With PBEsol on rescaled r2SCAN geometries, we obtain for a free-standing 0.42 nm thick (110) film of OsAl (Pm3̄m) (number of atomic layers: 2, T: 300 K, transport axis: [11̄0]) (remark: not checked against measurements) a ballistic Landauer conductance per width of 7.09 G₀/nm, an area-normalized ballistic conductance of 1.30 ×10¹⁵ S/m², a ballistic conductance per unit area relative to bulk of 0.947 and a σ/σ_bulk (same constant τ) of 0.528.

Calculations on a free-standing 0.71 nm thick (001) film of Ru₂Al₃ (I4/mmm) ([010] transport at 300 K, 5 atomic layers, two Al-terminated surfaces with an as-cut outer Al–Ru interlayer distance of 1.26 Å) with RPBE on rescaled r2SCAN geometries (remark: not checked against measurements) yield a ballistic Landauer conductance per width of 4.48 G₀/nm, an area-normalized ballistic conductance of 0.480 ×10¹⁵ S/m², a ballistic conductance per unit area relative to bulk of 1.01 and a σ/σ_bulk (same constant τ) of 1.18.

Calculations on a free-standing 0.72 nm thick (110) film of ScAl (Pm3̄m) (number of atomic layers: 3, T: 300 K, transport axis: [11̄0]) with r²SCAN (remark: not checked against measurements) yield a ballistic conductance per unit width at E − E_F = -0.2 eV of 5.95 G₀/nm, a ballistic conductance per unit width at E − E_F = -0.1 eV of 5.99 G₀/nm, a ballistic conductance per unit width at E − E_F = +0.1 eV of 5.12 G₀/nm and a ballistic conductance per unit width at E − E_F = +0.2 eV of 5.06 G₀/nm.

Calculations on a free-standing 1.47 nm thick (0001) film of Ta₂N (P3̄m1) ([11̄00] transport at 300 K, 9 atomic layers, two Ta-terminated surfaces with an as-cut outer Ta–N interlayer distance of 1.26 Å) with r²SCAN (remark: not checked against measurements) yield a ballistic conductance per unit width at E − E_F = -0.2 eV of 8.31 G₀/nm, a ballistic conductance per unit width at E − E_F = -0.1 eV of 8.23 G₀/nm, a ballistic conductance per unit width at E − E_F = +0.1 eV of 9.65 G₀/nm and a ballistic conductance per unit width at E − E_F = +0.2 eV of 12.0 G₀/nm.

With RPBE on rescaled r2SCAN geometries, we obtain for a free-standing 4.96 nm thick (010) film of TiSi2 (Cmcm) (36 atomic layers, both faces Si-terminated and cut 1.99 Å above the next Ti layer, 300 K, current along [001]) (remark: not checked against measurements) a ballistic conductance per unit width at E − E_F = -0.2 eV of 26.1 G₀/nm, a ballistic conductance per unit width at E − E_F = -0.1 eV of 25.9 G₀/nm, a ballistic conductance per unit width at E − E_F = +0.1 eV of 24.7 G₀/nm and a ballistic conductance per unit width at E − E_F = +0.2 eV of 25.2 G₀/nm.

With PBEsol + non-self-consistent spin-orbit coupling on rescaled r2SCAN geometries, we obtain for a free-standing 0.47 nm thick (110) film of HfSi₂ (Cmcm) ([11̄0] transport at 300 K, 8-atomic-layer slab with two Si-terminated surfaces, each cleaved 0.38 Å above the underlying Si layer) (remark: not checked against measurements) a ballistic Landauer conductance per width of 2.19 G₀/nm, an area-normalized ballistic conductance of 0.361 ×10¹⁵ S/m², a ballistic conductance per unit area relative to bulk of 1.42 and a σ/σ_bulk (same constant τ) of 1.15.

With r²SCAN, we obtain for a free-standing 0.69 nm thick (100) film of NbAs (I4₁md) (4 atomic planes, ordered array of 2.4 O adatoms per nm² on the upper surface, at 300 K, current flow in the [001] direction) (remark: not checked against measurements; a slightly lower magnetic state may exist) a ballistic Landauer conductance per width of 1.30 G₀/nm, an area-normalized ballistic conductance of 0.145 ×10¹⁵ S/m², a ballistic conductance per unit area relative to bulk of 6.99 and a σ/σ_bulk (same constant τ) of 4.65.

Calculations on a free-standing 0.57 nm thick (001) film of TaP (I4₁md) (asymmetric slab of 4 atomic layers, ordered H adlayer (9 atoms/nm²) on the Ta-terminated top surface, 300 K, transport along the higher-conductivity in-plane <100> direction) with PBEsol + non-self-consistent spin-orbit coupling on rescaled r2SCAN geometries (remark: not checked against measurements; the relaxation wasn't fully converged; functionals differ widely on its moments) yield a ballistic conductance per unit width at E − E_F = -0.2 eV of 4.67 G₀/nm, a ballistic conductance per unit width at E − E_F = -0.1 eV of 4.94 G₀/nm, a ballistic conductance per unit width at E − E_F = +0.1 eV of 4.15 G₀/nm and a ballistic conductance per unit width at E − E_F = +0.2 eV of 3.10 G₀/nm.

With RPBE on rescaled r2SCAN geometries, we obtain for a free-standing 2.4 nm thick (111) film of Al₂Sc (Fd3̄m) ([12̄1] transport at 300 K, 21 atomic layers, two Al-terminated surfaces with an as-cut outer Al–Sc interlayer distance of 1.64 Å) (remark: not checked against measurements) a ballistic conductance per unit width at E − E_F = -0.2 eV of 15.0 G₀/nm, a ballistic conductance per unit width at E − E_F = -0.1 eV of 14.9 G₀/nm, a ballistic conductance per unit width at E − E_F = +0.1 eV of 10.6 G₀/nm and a ballistic conductance per unit width at E − E_F = +0.2 eV of 10.4 G₀/nm.

With PBEsol + non-self-consistent spin-orbit coupling on rescaled r2SCAN geometries, we obtain for a free-standing 0.72 nm thick (100) film of Nb₃Al (Pm3̄n) (5 atomic layers thick, two Al/Nb-terminated surfaces, T = 300 K, current parallel to the more resistive in-plane <100> axis) (remark: not checked against measurements; functionals differ widely on its moments) a ballistic conductance per unit width at E − E_F = -0.2 eV of 5.91 G₀/nm, a ballistic conductance per unit width at E − E_F = -0.1 eV of 6.16 G₀/nm, a ballistic conductance per unit width at E − E_F = +0.1 eV of 3.42 G₀/nm and a ballistic conductance per unit width at E − E_F = +0.2 eV of 3.99 G₀/nm.

With RPBE on rescaled r2SCAN geometries, we obtain for a free-standing 1.1 nm thick (100) film of CuAl₂ (I4/mcm) (11 atomic planes, both surfaces truncated at the Al plane 1.09 Å above the next Al plane, ordered array of 3.5 F adatoms per nm² on the upper surface, current in the [010] direction at 300 K) (remark: not checked against measurements; partly reconstructed from the ideal cut) a ballistic Landauer conductance per width of 10.6 G₀/nm, an area-normalized ballistic conductance of 0.729 ×10¹⁵ S/m², a ballistic conductance per unit area relative to bulk of 0.774, a σ/σ_bulk (same constant τ) of 0.598 and a ballistic conductance normalised by that of the bare film for the same transport direction of 0.828.

Calculations on a free-standing 1.1 nm thick (0001) film of NbSi₂ (P6₂22) (number of atomic layers: 5, T: 300 K, transport axis: [101̄0]) with RPBE on rescaled r2SCAN geometries (remark: not checked against measurements) yield a ballistic conductance per unit width at E − E_F = -0.2 eV of 7.29 G₀/nm, a ballistic conductance per unit width at E − E_F = -0.1 eV of 7.71 G₀/nm, a ballistic conductance per unit width at E − E_F = +0.1 eV of 7.26 G₀/nm and a ballistic conductance per unit width at E − E_F = +0.2 eV of 6.64 G₀/nm.

With PBEsol on rescaled r2SCAN geometries, we obtain for a free-standing 1.03 nm thick (100) film of Ta₂Si (I4/mcm) (10-atomic-layer slab, Si termination on both surfaces, 300 K, current ∥ [010]) (remark: not checked against measurements) a ballistic conductance per unit width at E − E_F = -0.2 eV of 5.26 G₀/nm, a ballistic conductance per unit width at E − E_F = -0.1 eV of 4.35 G₀/nm, a ballistic conductance per unit width at E − E_F = +0.1 eV of 4.25 G₀/nm and a ballistic conductance per unit width at E − E_F = +0.2 eV of 5.60 G₀/nm.

With PBEsol on rescaled r2SCAN geometries, we obtain for a free-standing 0.85 nm thick (11-20) film of Al₃Ir (P6₃/mmc) (number of atomic layers: 4, T: 300 K, transport axis: [0001]) (remark: not checked against measurements) a ballistic conductance per unit width at E − E_F = -0.2 eV of 3.27 G₀/nm, a ballistic conductance per unit width at E − E_F = -0.1 eV of 3.16 G₀/nm, a ballistic conductance per unit width at E − E_F = +0.1 eV of 3.22 G₀/nm and a ballistic conductance per unit width at E − E_F = +0.2 eV of 3.74 G₀/nm.

With PBEsol on rescaled r2SCAN geometries, we obtain for a free-standing 2.99 nm thick (0001) film of Cu2Al3 (P-3m1) (30 atomic layers, both faces Al-terminated and cut 0.95 Å above the next Cu layer, 300 K, current along [1-100]) (remark: not checked against measurements; run without spin, though it may be magnetic) a ballistic Landauer conductance per width of 23.9 G₀/nm, an area-normalized ballistic conductance of 0.619 ×10¹⁵ S/m², a ballistic conductance per unit area relative to bulk of 1.05 and a σ/σ_bulk (same constant τ) of 0.826.

Calculations on a free-standing 0.62 nm thick (110) film of CoSi (P2₁3) (12 layers, Si on both surfaces, cut plane 0.58 Å above the next Co/Si layer, 3.7 Cl per nm² as an ordered adlayer on the top surface, 300 K, current in the [001] direction) with PBEsol on rescaled r2SCAN geometries (remark: not checked against measurements; functionals differ widely on its moments) yield a ballistic conductance per unit width at E − E_F = -0.2 eV of 2.57 G₀/nm, a ballistic conductance per unit width at E − E_F = -0.1 eV of 2.44 G₀/nm, a ballistic conductance per unit width at E − E_F = +0.1 eV of 3.01 G₀/nm and a ballistic conductance per unit width at E − E_F = +0.2 eV of 2.74 G₀/nm.

With PBEsol + non-self-consistent spin-orbit coupling on rescaled r2SCAN geometries, we obtain for a free-standing 3.12 nm thick (111) film of AuAl₂ (Fm3̄m) ([12̄1] transport at 300 K, 27 atomic layers, two Al-terminated surfaces with an as-cut outer Al–Au interlayer distance of 0.87 Å) (remark: not checked against measurements) a ballistic Landauer conductance per width of 22.7 G₀/nm, an area-normalized ballistic conductance of 0.564 ×10¹⁵ S/m², a ballistic conductance per unit area relative to bulk of 0.816 and a σ/σ_bulk (same constant τ) of 0.616.

Calculations on a free-standing 0.45 nm thick (001) film of Cu₃Al (Pmmn) (a shorter than b, 4 atomic layers, Al/Cu-terminated on both faces, cut 0.77 Å above the next Cu layer, 300 K, current along [100]) with RPBE on rescaled r2SCAN geometries (remark: not checked against measurements) yield a ballistic Landauer conductance per width of 6.66 G₀/nm, an area-normalized ballistic conductance of 1.13 ×10¹⁵ S/m², a ballistic conductance per unit area relative to bulk of 1.11 and a σ/σ_bulk (same constant τ) of 0.997.

Calculations on a free-standing 1.4 nm thick (111) film of Ni (Fm-3m) (7 atomic layers, 300 K, current along [1-21]) with r2SCAN on rescaled PBEsol geometries (remark: not checked against measurements) yield a ballistic conductance per unit width at E − E_F = -0.2 eV of 24.3 G₀/nm, a ballistic conductance per unit width at E − E_F = -0.1 eV of 24.9 G₀/nm, a ballistic conductance per unit width at E − E_F = +0.1 eV of 26.4 G₀/nm and a ballistic conductance per unit width at E − E_F = +0.2 eV of 26.5 G₀/nm.

With r²SCAN, we obtain for a free-standing 0.71 nm thick (001) film of Os₂Al₃ (I4/mmm) ([110] transport at 300 K, 5 atomic layers, two Al-terminated surfaces with an as-cut outer Al–Os interlayer distance of 1.26 Å) (remark: not checked against measurements) a ballistic Landauer conductance per width of 4.30 G₀/nm, an area-normalized ballistic conductance of 0.471 ×10¹⁵ S/m², a ballistic conductance per unit area relative to bulk of 0.844 and a σ/σ_bulk (same constant τ) of 0.978.

Calculations on a free-standing 1.17 nm thick (10-10) film of Pt₂Al₃ (P3̄m1) (10-atomic-layer slab, Al termination on both surfaces, 300 K, current ∥ [0001]) with RPBE on rescaled r2SCAN geometries (remark: not checked against measurements) yield a ballistic conductance per unit width at E − E_F = -0.2 eV of 3.34 G₀/nm, a ballistic conductance per unit width at E − E_F = -0.1 eV of 3.30 G₀/nm, a ballistic conductance per unit width at E − E_F = +0.1 eV of 3.56 G₀/nm and a ballistic conductance per unit width at E − E_F = +0.2 eV of 4.12 G₀/nm.

With RPBE on rescaled r2SCAN geometries, we obtain for a free-standing 1.83 nm thick (112) film of Pt2Si (I4/mmm) (9 atomic layers, 300 K, current along [1-10]) (remark: not checked against measurements) a ballistic Landauer conductance per width of 8.49 G₀/nm, an area-normalized ballistic conductance of 0.354 ×10¹⁵ S/m², a ballistic conductance per unit area relative to bulk of 0.665 and a σ/σ_bulk (same constant τ) of 0.407.

With r2SCAN on rescaled PBEsol geometries, we obtain for a free-standing 1.1 nm thick (110) film of Co (Fm3̄m) (number of atomic layers: 9, T: 300 K, transport axis: [001]) (remark: not checked against measurements; a lower magnetic state may have been missed) a ballistic conductance per unit width at E − E_F = -0.2 eV of 14.9 G₀/nm, a ballistic conductance per unit width at E − E_F = -0.1 eV of 15.8 G₀/nm, a ballistic conductance per unit width at E − E_F = +0.1 eV of 17.1 G₀/nm and a ballistic conductance per unit width at E − E_F = +0.2 eV of 17.4 G₀/nm.

Calculations on a free-standing 1.83 nm thick (112) film of Al₃Ti (I4/mmm) (D0₂₂ (tI8) phase, 8-atomic-layer film, temperature 300 K, current flowing along [11̄0]) with RPBE on rescaled r2SCAN geometries (remark: not checked against measurements; functionals differ widely on its moments) yield a ballistic conductance per unit width at E − E_F = -0.2 eV of 9.11 G₀/nm, a ballistic conductance per unit width at E − E_F = -0.1 eV of 7.82 G₀/nm, a ballistic conductance per unit width at E − E_F = +0.1 eV of 6.87 G₀/nm and a ballistic conductance per unit width at E − E_F = +0.2 eV of 6.38 G₀/nm.